Calculated properties

compound  space group  case  method  result  experiment
2H-molybdenum(IV) sulfide  -  Nb atom occupying a Mo lattice site, under +1.5% of biaxial strain in the (0001) plane, 1 in 8  PBE+D3(BJ)  substitutional energy -0.64 eV  -
ditantalum silicide  Ibam, No. 72  Nb atom occupying a Ta lattice site, under -1% of biaxial strain in the (100) plane, 6.25% Nb  LDA  electronic density of states near the Fermi level (within about 0.4 eV) 0.593 states/eV per atom  -
hafnium(IV) silicate  Cmmm, No. 65  -  LDA  theoretical E_g 1.69 eV  HfSiO4 (amorphous): band gap = 6.0 eV
h-BN-type magnesium monoxide  -  -  HSE06@PBE  theoretical E_g 5.00 eV  MgO (rock salt, Fm-3m): band gap = 7.7 eV